First-principles data

zircon (ZrSiO4), Ru interstitial
functional: DD-RSH-CAM
remark: a lower state may be missing; less sure for a partly filled d or f shell; a charge may not be stable; the carriers may be the host's own; this method missed its lab check
(2-/3-) defect level above the top of the valence band: 7.68 eV
(2-/3-) defect level below the bottom of the conduction band: 0.32 eV
(3-/4-) defect level above the top of the valence band: 7.77 eV
(3-/4-) defect level below the bottom of the conduction band: 0.23 eV

beta-silicon nitride, Si-site Al neighboring Si-site Mg, charge 0, spin 1/2, about C1 symmetry, nucleus: Si with 4 N at 1.72 to 1.74 Å, 1.73 Å from the atom with the most spin, mean of 2 alike
functional: r2SCAN on HSE06 geometries
local spin population from Voronoi analysis: -0.004 electrons

pristine GaN (10-10) facet, C atom (bonded to H and 2 C, and to Ga of the surface) of intact adsorbed Pt(MeCp)Me3, adsorbed at a surface density of 1.01 × 10¹⁴ per cm²
functional: PBEsol ΔSCF on r2SCAN+rVV10 geometries
remark: not checked against measurements; partly dissociated, with a bond stretched by over 18%; at best metastable, as a reacted form is lower
core-level C 1s binding-energy shift (relative to C bonded to H, 2 C and Pt in gaseous Pt(MeCp)Me3, 1.41, 1.43 and 2.33 Å from its heavy neighbours): -1.24 eV

*Si3H8 + *Br → *SiH3SiH2SiH2 + *HBr on ScSi(010) (Sc/Si-terminated, cell axes c < a < b)
functional: harmonic transition-state theory on r2SCAN+rVV10//rev-vdW-DF2
remark: the same calculation in rev-vdW-DF2 missed its lab check on barriers; no saddle, and the path may rise further
log10 k_fwd (s⁻¹ per site, unit coverages) at 200 °C: -18.9
log10 k_fwd (s⁻¹ per site, unit coverages) at 300 °C: -12.9
log10 k_fwd (s⁻¹ per site, unit coverages) at 400 °C: -8.7